Simulation summary

crystal & symmetry & case & functional & remark & result & experiment \\
\hline
Pd$_3$Ge$_2$ & #63 & (111) surface & RPBE & - & vacuum work function 4.41 eV & - \\
La$_5$Mo$_2$O$_{12}$ & #5 & (01$\bar{2}$) surface & r2SCAN+U & - & anion-site hydrogen adsorption energy ΔE$_{ads}$ -0.66 eV & - \\
KInCr2O8 & R-3 & (0001) surface, atoms: as cut, against: CdTe & HSE06, as a correction to r2SCAN+rVV10 & - & ionization potential from the HSE06 hybrid functional 7.13 eV; EA (HSE06) 3.07 eV & - \\
beta′-MoO$_3$ & - & - & r2SCAN+U+rVV10 & - & compression modulus 46 GPa & - \\
AgGaTeSe & #9 & - & HSE06 & - & calculated energy gap 1.28 eV & - \\
TbNiGe$_2$ & #63 & - & PBEsol & - & ρ 8.72 g/cm^3; decomposition energy ΔE$_d$ (compound minus competing phases) -17 meV/atom; DOS at the Fermi level 0.41 per eV per atom & - \\
Ge$_2$SbTe$_4$ & #12 & - & r2SCAN+rVV10 & - & ρ 6.12 g/cm^3; decomposition energy ΔE$_d$ (compound minus competing phases) 87 meV/atom; E$_{coh}$ per atom 3.00 eV atom⁻¹; DOS at the Fermi level 0.36 per eV per atom & Ge2SbTe4 (amorphous): density = 5.9 g/cm³ (film, X-ray reflectometry) \\
YTh$_5$ & #65 & (131) surface & RPBE & - & E$_{ad}$ of O using RPBE -3.02 eV; CO adsorption energy (RPBE) -2.12 eV; energy of adsorption of O minus that of CO using the Hammer–Hansen–Nørskov revised PBE (RPBE) functional -0.90 eV & - \\
YB$_6$ & #221 & face: (1 0 0) & r2SCAN+rVV10 & - & γ_(100) for the most stable termination 2.34 J/m²; electron work function ϕ of the (100) facet in its energetically favoured termination 4.51 eV & - \\
ordered In$_{0.125}$Ga$_{0.875}$Sb & #216 & fluorine interstitial defect & r2SCAN & - & binding energy of a single interstitial F atom 2.33 eV; volume change on inserting one F atom 2.1 Å³; difference in total cell magnetic moment (with minus without one interstitial F atom) 0.00 μ_B & - \\
Ag16CdGa8Al7Te32 & I-4 & - & r2SCAN+rVV10 & - & calculated energy gap 0.00 eV & - \\
FePt15Se16 & Fmm2 & - & HSE06 & - & calculated energy gap 0.91 eV & - \\
BaIrIn$_2$ & #63 & neutral indium vacancy & r2SCAN & - & change in total cell magnetization due to one vacancy 0.00 μ_B & - \\
Mg8Cd15GeS24 & P1 & (010) surface & r2SCAN & - & surface energy per unit area 0.36 J/m² & - \\
CoIr$_4$ & #87 & - & r2SCAN & - & shear elastic modulus 200 GPa; Young's modulus of elasticity 499 GPa & - \\
Ca$_3$Ga$_2$N$_4$ & #15 & - & HSE06 & - & average volume per atom 13.7 Å³/atom & - \\
InBr & #63 & (101) surface & r2SCAN+rVV10 & - & surface energy per unit area 0.22 J/m² & - \\
SnS$_2$ & #227 & - & DD-r2SCANH with spin-orbit coupling & - & calculated energy gap 2.41 eV & SnS2 (berndtite, P-3m1): band gap = 2.1 eV \\
Hf2Co3Ni4 & C2 & - & r2SCAN & - & E$_{form}$ -0.29 eV atom⁻¹ & - \\
wurtzite GaN & P63mc & - & the study of doping limits (r2SCAN+rVV10, against HSE06's band edges) & - & n-type Fermi-level pinning position below the conduction band edge -1.21 eV; p-type Fermi level limit above E$_v$ 0.03 eV; larger of the doping-limit offsets E$_C$ − E$_{lim}$(n) and E$_{lim}$(p) − E$_V$ 0.03 eV & - \\
Sc$_3$BeSi$_3$ & #44 & (100) surface & r2SCAN & - & surface energy per unit area 1.68 J/m² & - \\
CaMn$_2$Bi$_2$ & #11 & - & r2SCAN+rVV10 & - & electron density-of-states effective mass 1.68 m₀; m*$_{DOS}$,h 1.57 m₀; minimum interband spacing to the next-higher band over near-edge electron states 0.05 eV; smallest principal value of the conduction-band effective mass tensor 0.46 m₀; electron effective mass in the heaviest direction 3.15 m₀; magnitude of the exchange splitting of the conduction band edge 0.00 eV & - \\
MnZnAs & #11 & - & r2SCAN & - & ρ 6.64 g/cm^3; decomposition energy ΔE$_d$ (compound minus competing phases) 61 meV/atom; E$_{coh}$ per atom 2.77 eV atom⁻¹; DOS at the Fermi level 0.28 per eV per atom & - \\
Sr16Ge7VO32 & P1 & - & r2SCANh & - & calculated energy gap 2.06 eV & - \\
Cr5N6 & P63/mcm & interstitial Fe & r2SCAN & - & volume change on inserting one Fe atom 11.5 Å³; difference in total cell magnetic moment (with minus without one interstitial Fe atom) 2 μ_B & - \\
FeGa$_8$(BF$_3$)(BF$_4$)$_7$ & #1 & - & HSE06 & - & calculated energy gap 2.24 eV & - \\
Sc$_9$Al$_3$O$_2$ & #164 & - & r2SCAN+rVV10 & - & net magnetic moment μ 0.26 μB per atom & - \\
ZnZrN$_2$ & #141 & (211) surface & r2SCAN & - & surface energy per unit area 1.34 J/m² & - \\
Ga$_2$Ir$_2$Pr & P4/nmm & neutral praseodymium monovacancy (V$_{\mathrm{Pr}}$) & r2SCAN & 4f moments left out & change in total cell magnetization due to one vacancy 0.00 μ_B & - \\
NdCo2Ge2 & I4/mmm & - & r2SCAN & - & E$_{form}$ -0.55 eV atom⁻¹ & - \\
LiCuSe$_2$ & #14 & - & r2SCAN+rVV10 & - & ρ 4.61 g/cm^3; decomposition energy ΔE$_d$ (compound minus competing phases) 143 meV/atom; E$_{coh}$ per atom 3.27 eV atom⁻¹ & - \\
ordered NdTe$_{0.5}$Se$_{0.5}$ & #160 & - & r2SCAN+rVV10 & - & ρ 7.08 g/cm^3; decomposition energy ΔE$_d$ (compound minus competing phases) -11 meV/atom; DOS at the Fermi level 0.16 per eV per atom & - \\